Calculated properties

crystal  space group  system  theory  remark  result
PdAl2Si2  P-3m1  on the lattice of PdAl2Ge2  LDA  -  mean NN distance 2.583 Å; mean distance between the silicon site and the 7 closest atoms 2.716 Å
K2NaCl3  P-3m1  +1.5% biaxial strain in the (0001) plane, other dimensions held  PBEsol  -  mean NN distance 3.015 Å; minimum distance from K to its nearest neighbors 3.114 Å; distance from potassium to the furthest atom in its first coordination sphere 3.116 Å
tungsten sulfide WS2  -  two-dimensional crystal, +3.2% uniaxial strain in its plane, at right angles to a shortest lattice vector  PBE  -  mean NN distance 2.419 Å; distance between the outermost atomic planes 3.114 Å; minimum distance from W to its nearest neighbors 2.419 Å; distance from tungsten to the furthest atom in its first coordination sphere 2.447 Å; in-plane strain perpendicular to the loading direction -0.638 %
Y2ScGaN4  R-3m  on the lattice of Y2ScInN4  PBE  -  mean NN distance 2.352 Å; mean distance between the gallium site and the 6 closest atoms 2.305 Å
GaSbP2  Ima2  on the lattice of GaAlP2  PBEsol  -  mean NN distance 2.425 Å; mean distance between the antimony site and the 4 closest atoms 2.693 Å
strontium hafnium lead oxide Sr2HfPbO6  P4/mmm  on the lattice of Sr2HfTiO6  r2SCAN  -  mean NN distance 2.163 Å; mean distance between the lead site and the 6 closest atoms 2.021 Å
PbSi2C2Sn  P3m1  on the lattice of GeSi2C2Sn  PBEsol  -  mean NN distance 1.986 Å; mean distance between the lead site and the 3 closest atoms 2.498 Å
Ge2Au2Te5  P-3m1  on the lattice of Ge2Ga2Te5  r²SCAN+rVV10  -  mean NN distance 2.929 Å; mean distance between the gold site and the 3 closest atoms 2.851 Å
lead bismuth niobium oxide Pb2BiNbO6  Amm2  on the lattice of Ba2BiNbO6  r2SCAN  -  mean NN distance 2.064 Å; mean distance between the lead site and the 11 closest atoms 3.079 Å
Sb2SSeI2  P21/m  -2.4% uniaxial strain along [001], other dimensions held  PBE+D3(BJ)  -  mean NN distance 2.761 Å; minimum distance from S to its nearest neighbors 2.512 Å; distance from sulfur to the furthest atom in its first coordination sphere 2.680 Å
La-Au-Ag-Pb compound La2Au4AgPb  R-3m  on the lattice of La2Au4AgGa  PBE  -  mean NN distance 2.913 Å; mean distance between the lead site and the 2 closest atoms 2.990 Å
hafnium tungsten oxide HfWO4  Pc  +4.5% shear strain between [001] and [010]  r2SCAN  -  mean NN distance 2.039 Å; minimum distance from W to its nearest neighbors 1.965 Å; distance from tungsten to the furthest atom in its first coordination sphere 2.193 Å
hafnium titanium tin sulfide Hf2TiSnS8  -  two-dimensional crystal, +3.2% biaxial strain in its plane  PBEsol  -  mean NN distance 2.495 Å; distance between the outermost atomic planes 3.077 Å; minimum distance from Ti to its nearest neighbors 2.425 Å; distance from titanium to the furthest atom in its first coordination sphere 2.473 Å
ordered PbGe0.5Si2.5  Cm  on the lattice of Sn2GeSi5  PBE  -  mean NN distance 2.454 Å; mean distance between the lead site and the 4 closest atoms 2.674 Å
HP3-SiS2  -  -4.5% uniaxial strain along [100], other dimensions held  PBEsol  -  mean NN distance 2.133 Å; minimum distance from Si to its nearest neighbors 2.130 Å; distance from silicon to the furthest atom in its first coordination sphere 2.139 Å
strontium tin oxide SrSnO2  P4mm  on the lattice of BaSnO2  PBEsol  -  mean NN distance 2.296 Å; mean distance between the strontium site and the 4 closest atoms 2.471 Å
cadmium indium aluminum oxide CdInAlO4  -  two-dimensional crystal  PBE  -  mean NN distance 1.972 Å; distance between the outermost atomic planes 7.697 Å; length of lattice vector a 3.294 Å; average distance from the O site to the atoms in its nearest-neighbour shell 2.071 Å
Mn4O3S3  R32  +3% biaxial strain in the (0001) plane, other dimensions held  PBE  -  mean NN distance 2.133 Å; minimum distance from Mn to its nearest neighbors 2.026 Å; distance from manganese to the furthest atom in its first coordination sphere 2.285 Å
indium selenide InSe  -  two-dimensional crystal, +0.5% biaxial strain in its plane  PBE  -  mean NN distance 2.680 Å; distance between the outermost atomic planes 5.354 Å; minimum distance from Se to its nearest neighbors 2.680 Å; distance from selenium to the furthest atom in its first coordination sphere 2.680 Å
lead strontium titanium oxide PbSrTi2O6  Fm-3m  on the lattice of BaSrTi2O6  PBEsol  -  mean NN distance 2.134 Å; mean distance between the lead site and the 12 closest atoms 2.788 Å
Au2K2I3Br3  Fmm2  on the lattice of K2Au2I3Cl3  PBE  -  mean NN distance 2.783 Å; average distance from the Br site to the atoms in its nearest-neighbour shell 2.496 Å
Y2WO6  Cmce  on the lattice of Bi2WO6  r2SCAN  -  mean NN distance 2.048 Å; mean distance between the yttrium site and the 5 closest atoms 2.247 Å
La-Ir compound LaIr3  R-3m  +2% uniaxial strain along [1-100]  r2SCAN  doubtful: the cells may differ in a second way, such as a distortion that only some of them made, so their differences needn't come from the stated change  mean NN distance 2.745 Å; minimum distance from Ir to its nearest neighbors 2.609 Å; distance from iridium to the furthest atom in its first coordination sphere 2.796 Å; average lateral strain -0.726 %
BiSc3N4  C2/m  on the lattice of YSc3N4  PBEsol  -  mean NN distance 2.197 Å; mean distance between the bismuth site and the 6 closest atoms 2.428 Å
Cd3S2Se  P2/m  -2.4% biaxial strain in the (001) plane, other dimensions held  PBEsol  -  mean NN distance 2.677 Å; minimum distance from Cd to its nearest neighbors 2.646 Å; distance from cadmium to the furthest atom in its first coordination sphere 2.745 Å
GaInPSb  Cm  -2.4% uniaxial strain along [001], other dimensions held  PBEsol  -  mean NN distance 2.463 Å; minimum distance from Sb to its nearest neighbors 2.592 Å; distance from antimony to the furthest atom in its first coordination sphere 2.844 Å
FeCoNi2B2  Fmm2  +0.75% shear strain between [100] and [010]  PBE  -  mean NN distance 2.127 Å; minimum distance from B to its nearest neighbors 2.103 Å; distance from boron to the furthest atom in its first coordination sphere 2.170 Å
ordered Ge1.5Si1.5N4  P-6  -3% biaxial strain in the (0001) plane, other dimensions held  PBEsol  -  mean NN distance 1.735 Å
PbBaPI  Pmm2  on the lattice of BaPbAsI  PBE  -  mean NN distance 3.029 Å; mean distance between the phosphorus site and the 4 closest atoms 2.972 Å
CuSnO2  -  sheet, +1.5% biaxial strain in its plane  PBEsol  -  mean NN distance 2.019 Å; distance between the outermost atomic planes 1.473 Å; minimum distance from Cu to its nearest neighbors 1.944 Å; distance from copper to the furthest atom in its first coordination sphere 1.944 Å
Ag-Cu-Bi compound Ag5CuBi2  Pmm2  on the lattice of Ag5CuSn2  PBE  -  mean NN distance 2.836 Å; mean distance between the bismuth site and the 12 closest atoms 3.005 Å
indium sulfide InS  -  two-dimensional crystal, +1.5% uniaxial strain in its plane, at right angles to a shortest lattice vector  PBE  -  mean NN distance 2.554 Å; distance between the outermost atomic planes 5.160 Å; minimum distance from S to its nearest neighbors 2.554 Å; distance from sulfur to the furthest atom in its first coordination sphere 2.562 Å; in-plane strain perpendicular to the loading direction -0.402 %